DFT results

Calculations on YScIn2N4 (P-1, No. 2) with LDA (remark: doubtful) yield a hole effective mass (harmonic mean over directions) of 0.587 m0.
With HSE06@PBE, we obtain for Hf2SnPtS8 (P2/m, No. 10) (-2.4% uniaxial strain along [100], other dimensions held) a computed smallest valence-to-conduction band gap at the same k-point of 1.522 eV.
Calculations on Sb2GaP2As (P3m1) (on the lattice of In2GaP2As) with PBEsol yield a nearest-neighbor distance averaged over all atoms of 2.634 angstrom and a mean bond length between the Sb site and its 4 nearest neighbours of 2.752 angstrom.
Calculations on a sheet of PbI2 with HSE06@PBE yield a computed electronic band gap of 3.19 eV.
Calculations on Tl2Y2S3O (Pm, No. 6) (-1% biaxial strain in the (001) plane) with HSE06@PBE yield a computed electronic band gap of 1.86 eV.
Calculations on W2Mo5 (C2/m, No. 12) with PBEsol yield a computed electronic band gap of 0.00 eV.
Calculations on SnBi2Te4 (I-4m2, No. 119) (at 4 GPa) with PBE yield an a of 6.165 angstrom, a unit-cell parameter c of 12.13 angstrom, a ρ of 7.545 g cm⁻³ and a nearest-neighbor distance averaged over all atoms of 3.049 angstrom. In experiments on SnBi2Te4 (trigonal, R-3m) at ambient pressure, the density is 7.49 g/cm³ (calculated from lattice parameters).
Calculations on TiF2Br2 (Cmmm, No. 65) (+2% biaxial strain in the (010) plane, other dimensions held) with LDA yield a strain energy of 9.712 meV/atom and an avg. in-plane stress (+ = tension) of 3.200 GPa.